Q: What does PBE0-D3(BJ) give for the gas-phase reaction TeMe(NMe2) → TeMe + NMe2 (remark: not checked against measurements; spin-orbit coupling is treated only roughly)?
A: The bond dissociation enthalpy at 298 K is 161.5 kJ/mol and the reaction entropy at 298 K and 1 bar is 172 J/(mol K).

Q: What does r2SCAN with HSE06 band edges give for the point defect Nb_Hf in monoclinic hafnium dioxide (remark: less sure for a partly filled d or f shell; the host's gap may be too narrow; this method missed its lab check)?
A: The transition level above valence band (+1/0) is 3.78 eV, the transition level below conduction band (+1/0) is 1.90 eV, the transition level above valence band (0/-1) is 4.39 eV and the transition level below conduction band (0/-1) is 1.29 eV.

Task: estimate the r2SCAN+rVV10 result for adsorbed B₂H₆ on a bare monoclinic ZrO₂ (1̄11) surface (0.75 intact molecules per nm²) (remark: not checked against measurements; at best metastable, as a reacted form is lower in r2SCAN+rVV10).
Answer: adsorption energy (negative if bound) -0.58 eV

Task: estimate the hybrid DFT (HSE06) result for the N_O defect in a-Ga-Zn-O (Ga/Zn = 2/1) (O position, pre-defect bond distances (Å): 1.94 (Ga), 1.97 (Zn), 1.98 (Zn), 2.13 (Ga)) (remark: a learned potential made the glass; not checked against measurements, and a related check on crystals missed; a single hole may be bound too weakly; one site in one model).
Answer: effective correlation energy U -0.34 eV